Sc2ZrPd2Pt (Immm, no. 71) | LDA | DOS near EF (about ±0.4 eV) 0.590 states/eV per atom
PtAu2Zn (Cmm2, no. 35) | r2SCAN+D3(BJ) | DOS near EF (about ±0.4 eV) 0.281 states/eV per atom
ZrPtSe2Te2 (C2/m, no. 12) | HSE06 | DOS near EF (about ±0.4 eV) 0.158 states/eV per atom
IrGe (P63/mmc, no. 194) | HSE06 | DOS near EF (about ±0.4 eV) 0.301 states/eV per atom | frequency of the highest optical mode at Γ in the computed cell 232.3 cm⁻¹
YMg5Pd3Zn3 (Imm2, no. 44) | SOGGA | DOS near EF (about ±0.4 eV) 0.390 states/eV per atom
Ta2Nb2Mn (Fmmm, no. 69) | r2SCAN | DOS near EF (about ±0.4 eV) 0.835 states/eV per atom
ZrTaIrSi2 (F222, no. 22) | HSE06 (remark: doubtful: it relaxed to a cell whose proportions differ from the given one's by over 8%) | DOS near EF (about ±0.4 eV) 0.533 states/eV per atom
MnFe2In3 (P4/mmm, no. 123) | TM | DOS near EF (about ±0.4 eV) 0.805 states/eV per atom | spin polarisation near the Fermi level -52.57 % | largest single-site spin moment (m_max) 3.160 μ_B
La2GdPb9 (P-3m1, no. 164) | HISS | DOS near EF (about ±0.4 eV) 0.527 states/eV per atom | spin polarisation near the Fermi level 1.99 % | largest single-site spin moment (m_max) 7.217 μ_B | formation energy referenced to the Pm-3m phases of GdPb3 and LaPb3 -1.615 meV per atom
LaAg2Zn2 (Fmmm, no. 69) | r2SCAN-L | DOS near EF (about ±0.4 eV) 0.715 states/eV per atom
2H-Ag | r2SCAN | DOS near EF (about ±0.4 eV) 0.265 states/eV per atom | frequency of the highest optical mode at Γ in the computed cell 166.6 cm⁻¹ | direction-averaged Drude plasma frequency 9.225 eV | in-plane Drude plasma frequency 9.210 eV | free-carrier plasma energy in the c direction 9.255 eV | ρ × λ (directional average) 8.470 10⁻¹⁶ Ω m² [measured: Ag (Fm-3m): plasma energy = 9.2 eV (optical constants), plasma energy = 9.1 eV (300 K, infrared Drude fit), plasma energy = 9.1 eV (Drude model parameter)]
fcc Al | LDA (remark: doubtful) | DOS near EF (about ±0.4 eV) 0.369 states/eV per atom | Hill shear modulus 29.80 GPa | Young's modulus (Voigt–Reuss–Hill average) 79.86 GPa | c11 108.9 GPa | c12 70.11 GPa | polycrystalline Poisson's ratio ν (Hill average) 0.340 [measured: shear modulus = 25 GPa, Young's modulus = 70 GPa (bulk), C11 = 107.3 GPa (fcc, single crystal, 298 K), C12 = 62.2 GPa (single crystal, 293 K, isothermal), Poisson's ratio = 0.34 (face-centered cubic)]
Sc8Zr2LiZn (I4/mmm, no. 139) | r2SCAN+SOC | DOS near EF (about ±0.4 eV) 1.276 states/eV per atom
Pb3Si2Ge (Cm, no. 8) | r2SCAN | DOS near EF (about ±0.4 eV) 0.105 states/eV per atom | frequency of the highest optical mode at Γ in the computed cell 359.1 cm⁻¹
Cu3Pt (Pm-3m) | BEEF-vdW | DOS near EF (about ±0.4 eV) 0.442 states/eV per atom
BaCaMo4O8 (Amm2), +2.4% uniaxial strain along [001] | LDA | DOS near EF (about ±0.4 eV) 0.325 states/eV per atom